First-principles data

## rhombohedral Hf₂CN in R3m, Si incorporated on the C sublattice (SiC), site fraction 1/7
HSE results
substitutional energy: 2.1 eV

## tetragonal YCuBC in P4/nmm, Mn incorporated on the Cu sublattice (MnCu), site fraction 1/8
DFT-LDA results
near-Fermi-level density of states (DOS, window half-width ≈ 0.4 eV): 0.290 states/eV per atom

## chalcopyrite zinc silicon diarsenide, Ge incorporated on the Zn sublattice (GeZn), site fraction 1/10
HSE results
calculated max. energy gap near E_F: 0.959 eV
calculated highest occupied to lowest unoccupied eigenvalue gap: 0.439 eV
observed: undoped ZnSiAs2 (chalcopyrite, I-42d): band gap 1.7 eV (300 K, direct)

## hexagonal ZrCu₅ in P6/mmm, Hf incorporated on the Zr sublattice (HfZr), site fraction 1/6
OFR2 results
remark: doubtful: it includes the strain energy of another functional's geometry
substitutional energy: 0.2 eV

## tetragonal Ta₄Ir₅Zn in P4/mmm
GGA-PBEsol results
stiffness matrix element C33: 404.6 GPa
stiffness matrix element C44: 142.4 GPa
Hill-averaged Poisson ratio: 0.326
longitudinal wave speed c_L in a polycrystal: 4.724 km/s
S-wave velocity of the polycrystalline material: 2.398 km/s
Θ_D (elastic): 322.9 K

## tetragonal Ti₅Te₄ in I4/m, Cl incorporated on the Te sublattice (ClTe), site fraction 1/12
r2SCAN+rVV10 results
near-Fermi-level density of states (DOS, window half-width ≈ 0.4 eV): 0.797 states/eV per atom

## tetragonal SrZn₁₁ in I4₁/amd
DFT-LDA results
near-Fermi-level density of states (DOS, window half-width ≈ 0.4 eV): 0.194 states/eV per atom

## monoclinic CaInO₂Cl (100) surface in C2/m, 5.4-Å-thick slab
MACE-MPA-0+D3(BJ) (machine-learned potential) results
E_surf: 0.8 J/m2

## monoclinic InGa₂P₃ in Pm, Te incorporated on the P sublattice (TeP) (site 6 of 6), site fraction 1/12
r2SCAN+D4+SOC results
calculated max. energy gap near E_F: 1.279 eV
calculated highest occupied to lowest unoccupied eigenvalue gap: 0.000 eV

## orthorhombic Sb₃Te₄ in Cmmm
GGA-PBEsol results
atomic volume: 33 Å³/atom

## monoclinic Ti₅MnIr₆ (001) surface in P2/m, 13.2-Å-thick slab
HISS results
remark: not the ground state
net magnetization: 0.3 μ_B/atom

## orthorhombic Ti₃FeN (110) surface in Cmcm, 11.4-Å-thick slab
GGA-PBEsol results
calculated band-gap energy: 0.0 eV

## Ta4CuTe4Se4 in I-4m2, Ru substituting for Ta, 1 in 8
optPBE-vdW results
substitutional energy: 0.5 eV

## tetragonal LaVO₄ (lanthanum orthovanadate) in P4/nbm, (100) face, 11.5-Å-thick slab
HSE results
EA: 3.5 eV

## orthorhombic WMoSiGe₃ in Amm2
GGA-PBEsol results
reflectance at 589 nm: 57.09 %
real refractive index (589 nm): 5.889
imaginary part of the refractive index at 589 nm: 2.728
real refractive index (193 nm): 2.236
imaginary part of the refractive index at 193 nm: 4.062

## VNi2Ru2Si3 in P-4m2
r²SCAN results
near-Fermi-level density of states (DOS, window half-width ≈ 0.4 eV): 0.576 states/eV per atom